Calculated properties

Crystal & Space group & System & Functional & ΔE$_{sub}$ [eV] \\
\hline
In$_{8}$N$_{3}$As$_{5}$ & I$\bar{4}$m2, #119 & point defect Te$_{As}$ (site 2 of 2), 1 out of 10 & PET-MAD-S 1.6 (machine-learned potential) & 0.0 \\
Sr$_{2}$Ag & C2/m, #12 & point defect Ba$_{Sr}$ (3-fold site), 1 out of 24 & hybrid DFT (HSE06) & 0.1 \\